We ran r2SCAN+rVV10 on triclinic C$_8$H$_8$N$_2$O$_4$ (P$\bar{1}$) and found that its ΔH$_f$ is -0.3 eV atom⁻¹.

When hexagonal Mg$_4$Pt$_2$InAl (P$\bar{6}$m2) is calculated with DFT-r2SCAN, the density of states at the Fermi level with spin-orbit coupling is 0.29 per eV per atom.

When Ag5Zn (Cm) is calculated with DFT-r2SCAN, the plasma frequency is 7.77 eV, the root-mean-square Fermi velocity is 12.3 ×10⁵ m/s, the ρλ is 10.5 ×10⁻¹⁶ Ω m², the lowest plasma frequency ω$_p$ is 7.56 eV, the max. plasma freq. is 8.06 eV and the best-axis ρλ is 10.3 ×10⁻¹⁶ Ω m².

When orthorhombic TaWS$_4$ (Amm2) is calculated with r2SCAN+rVV10, the Ta 5d PDOS at E$_F$ (states/eV/Ta atom) is 0.78, the W 5d PDOS at E$_F$ (states/eV/W atom) is 0.69 and the S 3p PDOS at E$_F$ (states/eV/S atom) is 0.11.

When Ba4BiInO8 (Cmmm) is calculated with DFT-r2SCAN, the splitting of the top two valence bands is 0.14 eV.

We ran DFT-r2SCAN on tetragonal HfZr$_2$Au (P4/mmm) and found that its CIELAB lightness L* is 84, its a* is -3, its CIE 1976 b* coordinate is 10 and its chroma in the CIE L*a*b* colour space is 10.

When trigonal YScCF$_2$ (P3m1) is calculated with DFT-r2SCAN, the theoretical lowest direct bandgap is 1.70 eV.

We ran DFT-r2SCAN on orthorhombic Y$_2$Cu$_2$Ga$_3$ (Cmcm) and found that its ⟨ε$_2$^inter⟩ (800–2500 nm) is 31.